First-principles data

Compound  Symmetry  System  Theory  Smallest HSE06 direct gap between the top two valence bands near the band edge [eV]
La2ZnSnO6  P21/c, monoclinic  carriers: holes  HSE06 hybrid DFT  0.00